First-principles data

TlOBr (space group #59) by HSE06 => calculated least direct gap 1.76 eV